Computed values

GGA-PBEsol run on Sc diffusion along the coincidence interface of Rh(111) with Al-terminated α-Al2O3(0001), matched at 3:1 surface cells, rotated by 30°, Al2O3 strained by -2.2% and -2.2% (remark: the same calculation in r2SCAN missed its lab check; an idealized interface; the cell's two interfaces act on each other across the thin layer) finished: Arrhenius activation energy for diffusion along [-101], including any point-defect formation term = 2.65 eV, Arrhenius activation energy for diffusion along [1-21], including any point-defect formation term = 2.65 eV, minimum activation energy over directions, referenced to bulk diffusion = -1.20 eV, segregation-corrected activation energy difference, Qgb + E_seg − Q_bulk (easiest direction) = -2.54 eV
RPBE run on H at the Σ3 (111)[1-10] symmetric tilt grain boundary (coherent twin) in fcc Ir, 1.3 solute atoms per nm² (remark: the same calculation in r2SCAN missed its lab check; the solute's site lies off the boundary plane) finished: segregation energy at the most favorable segregation site, referenced to the lowest-energy bulk Ir site (negative means segregation is favorable) = 0.00 eV
PBEsol on HSE06 geometries run on hexagonal La2O3 (space group P-3m1), Hf on La's site next to a vacancy of O, charge 0, spin 1/2, on the O site with 4 La at a mean 2.39 Å, about Cs symmetry, nucleus: La with 6 O at 2.37 to 2.79 Å, with the most spin, mean of 2 alike (remark: hardly checked against measurements for such a metal; this charge is never the stable one; the orbital term is left out, and may be large; the isotropic part lacks core polarization) finished: ¹³⁹La isotropic hyperfine coupling constant = 11.1 MHz, ¹³⁹La dipolar hyperfine term A_dip (A∥ = A_iso + 2A_dip) = -5.19 MHz
LAK on r²SCAN geometries run on amorphous In-Ga-Zn oxide (In:Ga:Zn = 1:4:1), O atom (bonded to 3 Ga; 2.30 Å from the defect) at an O vacancy with one H 2.0 Å away (charge -1; as H on metal; the missing O was bonded to 1 In and 2 Ga; the metals nearest to the vacant site are Ga at 1.5 Å, In at 1.6 Å, Ga at 2.3 Å, Ga at 3.3 Å and Zn at 3.6 Å) (remark: such values missed their lab check; a learned potential made the glass; metals trap two of the electrons, and in HSE06 such forms are almost never as stable as charge +1) finished: C_Q(¹⁷O) = 6.85 MHz
r²SCAN on r²SCAN+rVV10 geometries run on bare Si0.5Ge0.5(100) in the p(2×2) buckled-dimer reconstruction, O atom (bonded to H and O, and to Si of the surface) of intact adsorbed H2O2, coverage = 0.82/nm2 (remark: one random arrangement of the alloy; at best metastable, as a reacted form is lower) finished: ground-state QTAIM charge of O = -0.83 e
RPBE//rev-vdW-DF2 run on dissociation of adsorbed SiBr4 into adsorbed SiBr3 and Br on Mo/Si-terminated tetragonal MoSi2(110) (remark: not checked against measurements) finished: ΔE_rxn (species adsorbed separately) = -0.61 eV
rev-vdW-DF2 run on monolayer H-MoTe2 on a polar monolayer of α-In2Se3-type Ga2Te3, 2×2 on √3×√3 cells, rotated by 30°, the polar layer strained to fit, the polar layer's dipole towards H-MoTe2, which lies on its fourfold side (remark: not checked against measurements; rough, as the gap is nearly or fully closed; sensitive to the choice of valence shells) finished: interlayer binding energy per unit area = 15.60 meV Å⁻², interlayer distance between facing atomic planes = 3.760 Å
HSE06 hybrid DFT run on α-Al2O3 (space group R-3c), point defect Ir_{i}, charge -2, spin 1/2, about C1 symmetry, nucleus: Al with 6 O at 1.84 to 1.99 Å, 4.37 Å from the atom with the most spin (remark: a lower, rearranged state exists; the isotropic part lacks core polarization) finished: isotropic component of the aluminum-27 hyperfine interaction = 40.6 MHz, ²⁷Al anisotropic hyperfine constant b (A∥ = a + 2b) = 2.62 MHz
harmonic transition-state theory on rev-vdW-DF2 run on reaction Ru(chd)(CO)3* → Ru(cyclo[CH2CHCHCHCHCH])(CO)3* + H* on Ru(10-15), chd: 1,3-cyclohexadiene (remark: this method missed its lab check on barriers; an adsorbate's ring lies on the surface, and has nearly left its metal; the barrier may be far too high, as the path may not begin at the reactant's lowest pose; it probably has a faster way to split) finished: log10 of the backward rate constant in site⁻¹ s⁻¹ at 300 °C and unit coverages = -5.6
HISS run on C_i near the SiO2/4H-SiC(0001) and (000-1) interfaces (structure model 3), a-SiO2/4H-SiC(000-1) (C face), interface 2, 0.6 Å into the a-SiO2, q = +2: 1 C + 1 O neighbours, q = -2: 1 C + 1 H + 1 O + 1 Si neighbours (remark: one site in one model; one charge is only metastable; includes a wider rearrangement of the stack; a charge may be bound only by the small cell; the same calculation in HSE06 missed its lab check) finished: thermodynamic charge-state transition energy (0/-1) measured from the valence band top of 4H-SiC = 4.16 eV
HSE06 hybrid DFT run on alpha-quartz SiO2 (space group P3221), Zr on Si's site next to interstitial O, net spin 1 μB at charge -1 and 0 μB at charge -2, in a metastable form at charge -1 finished: ΔQ in the one-dimensional configuration coordinate diagram (-1/-2) = 3.69 amu^½ Å, largest shift in atomic position between the relaxed -1 and -2 charge states = 0.49 Å
rev-vdW-DF2 run on elementary step HCOOH* → HCO* + OH* over Mo(321) in the presence of 2.7 preadsorbed CH2CHCH2 species per nm², cell cross-section 1.11 nm^2 (remark: this method missed its lab check on clean surfaces' barriers; any barrier to entering the layer is left out) finished: ETS relative to the gas-phase reactant = -1.36 eV
HSE06 (partly with r²SCAN force constants) + T-matrix run on alpha-Ga2O3 (space group R-3c), vacancy on O's site, neutral (remark: not checked against measurements; the change in the bonds probably reaches beyond the atoms calculated; a lower structure may have been missed; this charge state may not be the stable one) finished: lowest resonant phonon-scattering frequency, sharp or broad, from the scattering phase shifts = 1.4 THz
DLPNO-CCSD(T)/CBS//B3LYP-D4 plus ωB97M-V/SMD solvation run on aqueous hydrolysis of the Si-O bond of the silicon cluster model SiH(SiH3)2-OH, model with 3 extra explicit waters, reacting associatively in pure water (remark: this method missed its lab check; the change with temperature is unreliable) finished: log10 k (Eyring, per bond, k in s⁻¹, 80 °C, pure water) = -4.4, log10 k (Eyring, per bond, k in s⁻¹, 160 °C, pure water) = -2.9
PBEsol ΔSCF on r²SCAN+rVV10 geometries run on bare (111)-oriented aluminum surface, Si atom (in Cl5Si2; bonded to 3 Cl and Si) of reacted Si2Cl6 (split into Cl5Si2 (on Al) and Cl (on Al)), coverage = 0.91/nm2 (remark: its lab check passed, but had no case like this; other products may be lower; a charge-transfer final state, so the main line may lie higher) finished: Si 2p3/2 BE (vs. EF, one-point calibration to experiment) = 102.24 eV
HSE06 hybrid DFT run on ordered Ga0.5Al0.5Sb (space group P-4m2), point defect Fe_{Ga}, ordered alloy finished: shortest Fe–Sb bond length, q = 0 = 2.63 Å, off-center displacement of Fe (charge state 0) = 0.02 Å, shortest Fe–Sb bond length, q = -1 = 2.64 Å, off-center displacement of Fe (charge state -1) = 0.02 Å
r²SCAN+rVV10 run on bare (0001)-oriented cobalt surface, surface Co atom (bonded to 9 Co, and to C and Al of the adsorbate; 0.1 Å above the adsorbate-free surface's top heavy atom) beside intact adsorbed AlMe2Cl, coverage = 1.19/nm2 (remark: partly dissociated, with a bond stretched by over 18%; at best metastable, as a reacted form is lower) finished: shortest Co-Co bond distance = 2.41 Å, upper end of the Co–Co bond-length range = 2.55 Å, length of the Co-C bond to the adsorbed species = 2.11 Å, length of the Co-Al bond to the adsorbed species = 2.38 Å
PBEsol on rescaled r²SCAN geometries run on Re (space group P6_3/mmc), suspended (0001)-oriented film, 0.22 nm in thickness,, 1-atom-thick layer (remark: the relaxation wasn't fully converged) finished: N(EF) = 2.14 states/(eV atom)
ωB97X-D3(BJ) run on gaseous Fe(CO)4(NMe3), name: tetracarbonyl(trimethylamine)iron finished: net atomic charge of iron in the Hirshfeld scheme = -0.07 e, algebraically smallest Hirshfeld charge of an individual carbon monoxide ligand = -0.07 e, highest sum of the C and O Hirshfeld charges within one carbonyl ligand = 0.00 e, trimethylamine ligand Hirshfeld charge = 0.28 e
r²SCAN with a full core hole run on amorphous mixed oxide of indium, gallium and zinc in the atomic proportions 5:1:6, O atom (of a hydroxyl; neighbours In at 2.18 Å (which has 5 O), In at 2.22 Å (6 O), In at 2.55 Å (6 O); H at 0.971 Å; 0.97 Å from the defect) at interstitial H (charge +1; as a hydroxyl; nearest metals In at 2.6 Å, In at 2.7 Å, In at 2.7 Å, Zn at 2.9 Å and Ga at 2.9 Å) (remark: such values missed their lab check; a learned potential made the glass; includes a lasting rearrangement of the glass) finished: oxygen K-edge absorption threshold shift ΔE relative to the same atom in the absence of the defect = 2.15 eV, ΔE_centroid (O K-edge XAS, relative to the same atom without the defect) = 0.88 eV
r²SCAN+rVV10 run on a-InGaZnO4 with 6.9 surface OH sites per nm², band of the rock of CH3 bonded to Sn (the lower in wavenumber of 2 such; 2 modes per cell) at the reacting site after the step O-SnMe3* + H2O → O-SnMe2(OH)* + CH4 (earlier: SnMe4 binds at O-H and loses Me as CH4), supercell cross-section 1.2 nm² (remark: such values missed their lab check in r2SCAN+rVV10; one small patch, and a learned potential made the glass; the product may have lower forms) finished: harmonic wavenumber of the lowest mode in the band = 746 cm⁻¹, harmonic vibrational frequency of the band's highest mode = 761 cm⁻¹
ωB97M-V/SMD//B3LYP-D4 with no outer waters run on [Ce(C2H5O7P2)(H2O)6](aq), dodecahedral, doublet, ligand bound by 2 phosphoryl O, protonated at alcohol O and phosphoryl O; ligand, in any protonation state: 1-hydroxyethane-1,1-diphosphonate finished: intrinsic atomic orbital partial charge on cerium = 1.42 e, ligand IAO charge, 1-hydroxyethane-1,1-diphosphonate = -2.18 e, ⟨q_IAO⟩ of the H₂O ligands = 0.13 e, IAO charge on the most positive H = 0.427 e, unpaired spin population on the Ce atom = 1.01
r2SCAN meta-GGA run on polar orthorhombic (Pca21) ZrO2 with Ga on 6.25% of the cation sites and compensating vacancies on 1.56% of the O sites, ε = -2% (biaxial), (001) film, Zr30Ga2O63 SQS supercell, uniform P reversal, oxygen moving across the cation planes via a Pbcm structure (remark: not checked against measurements) finished: energy barrier to polarisation reversal, ΔEb = 118.3 meV per formula unit, E_reversed − E_initial (dopants fixed in place) = 11.7 meV per formula unit, c-axis spontaneous polarization, half the polarization change on switching = 70.7 μC/cm²
r²SCAN with half a core hole run on amorphous Ga-Zn-O with Ga:Zn = 1:5, O atom (neighbours Zn at 1.92 Å (which has 4 O), Zn at 1.96 Å (4 O), Zn at 1.96 Å (4 O), Zn at 2.00 Å (4 O)), quenched, defect-free, sample ID 7, 1 eV broadening applied, energy calibrant: measured ZnO peak (remark: such values missed their lab check; a learned potential made the glass) finished: leading-edge position of the O K-edge XAS at σ_abs = 0.25 Mb = 531.86 eV, E_centroid (O K-edge XAS, 528–548 eV) = 539.10 eV, position of the 1st of 4 absorption peaks at the O K edge = 535.0 eV, O K-edge absorption peak energy (2nd of 4 peaks) = 537.9 eV, E_peak (O K-edge absorption, peak 3 of 4) = 542.2 eV, photon energy of the 4th of 4 absorption maxima at the oxygen K edge = 544.5 eV